Task: estimate the r2SCAN meta-GGA result for barium palladium plutonium sulfide (BaPdPu2S4) (Cmcm).
Answer: E_f -1.98 eV per atom

Q: What does r2SCAN meta-GGA give for silver copper selenide (Ag3CuSe2) (I4132)?
A: The E_f is -0.14 eV per atom.

Task: estimate the r2SCAN meta-GGA result for the Mn-Pt-Au compound MnPtAu2 (I4/mmm).
Answer: E_f -0.33 eV per atom

Q: What does r2SCAN+rVV10 give for BBr6Sc4 (Pbam)?
A: The E_f is -1.66 eV per atom.